{"compound": "Nb₄NiZr₄", "space_group": "No. 139", "method": "DFT-r2SCAN", "calculated density [g/cm^3]": 7.634, "⟨dNN⟩ [angstrom]": 2.839, "lattice constant a [angstrom]": 9.817, "length of lattice vector c [angstrom]": 3.589, "mean nearest-neighbour (NN) distance of zirconium for a coordination number of 12 [angstrom]": 3.095, "mean nearest-neighbour (NN) distance of niobium for a coordination number of 12 [angstrom]": 3.012}